Computed values

Calculations on HfTi3AlN3 [P-6m2] with rVV10 yield a density of states within about 0.4 eV of the Fermi level of 0.315 states/eV per atom.

Calculations on InSr$_{2}$SbO$_{6}$ [P4/mmm] with MACE-MPA-0+D3(BJ) (machine-learned potential) yield a shear modulus (Hill average) of 66.75 GPa, a Young's modulus (Hill average) of 170.0 GPa, an elastic constant C11 of 269.6 GPa, an elastic constant C12 of 64.41 GPa, an elastic constant C13 of 56.70 GPa and an elastic constant C33 of 234.3 GPa.

Calculations on Ag2CuSn [P21/m] (-1.2% biaxial strain in the (001) plane) with PBE (remark: doubtful: the k-mesh, or the interpolation on it, may be too coarse) yield a density of states within about 0.2 eV of the Fermi level of 0.260 states/eV per atom.

With PBE, we obtain for AlTi [P$\bar{6}$m2] (remark: without LO-TO splitting) a highest zone-center phonon frequency of 336 cm-1.

Calculations on ordered HgS₀.₂₅Se₀.₂₅Te₀.₅ [No. 156] with Stillinger-Weber (force field) yield a volume of 29.9 Å³/atom.

With PBE, we obtain for Ni9Al3C [P4/mmm] (at 9 GPa) a lattice constant a of 3.659 Å, a lattice constant c of 10.35 Å, a density of 7.447 g/cm³, a mean distance to the nearest neighbour of 2.210 Å, a shortest distance from Al to its first shell of neighbours of 2.440 Å and a longest distance from Al to its first shell of neighbours of 2.640 Å.

With r²SCAN+SOC, we obtain for Be$_{3}$HgS$_{2}$Se$_{2}$ [Pmm2] (+2% equibiaxial strain in (010), other strain components zero) (remark: doubtful) a hole mass (harmonic mean over directions) of 0.691 m_e.

Calculations on InGaSb2 [P3m1] with PBE+D3(BJ) (remark: without LO-TO splitting) yield a highest zone-center phonon frequency of 223 cm-1.

Calculations on LiSe$_{2}$O$_{2}$Cl [Imm2] (at the lattice parameters of LiS$_{2}$O$_{2}$Cl) with PBEsol+D3 yield a calculated smallest direct gap of 0.964 eV.

With PBE, we obtain for Au$_{2}$GeP$_{2}$ [Cmcm] a density of 8.670 g/cm³, a mean distance to the nearest neighbour of 2.343 Å, a lattice constant a of 3.176 Å, a lattice constant b of 11.34 Å, a lattice constant c of 11.25 Å and a mean distance from the Ge site to its 9 nearest neighbours of 3.199 Å.

Calculations on Cd$_{3}$PAs [Cmme] with PBEsol yield a volume of 24.3 Å³/atom.

Calculations on Cs2In2Br3F3 [R3m] with HSE06 yield a calculated band gap of 3.27 eV.

Calculations on α-AlNaO$_{2}$ (ε$_{biax}$ = -2.4% in the (0001) plane) with PBE (remark: doubtful) yield a hole mass (harmonic mean over directions) of 1.035 m_e.

With MACE-MPA-0 (machine-learned potential), we obtain for InScN2 [P3m1] a shear modulus (Hill average) of 101.7 GPa, a Young's modulus (Hill average) of 254.3 GPa, an elastic constant C11 of 341.5 GPa, an elastic constant C12 of 110.6 GPa, an elastic constant C13 of 79.34 GPa and an elastic constant C33 of 310.5 GPa.

With PBE+U, we obtain for VBiAgO$_{4}$ [P4$_{3}$22] a volume of 14.9 Å³/atom.

With PET-OMat-S (machine-learned potential), we obtain for B2 PtAl [Pm-3m] a shear modulus (Hill average) of 31.22 GPa, a Young's modulus (Hill average) of 88.60 GPa, an elastic constant C11 of 191.5 GPa, an elastic constant C12 of 176.8 GPa, an elastic constant C44 of 72.56 GPa and a Poisson's ratio (Hill average) of 0.419.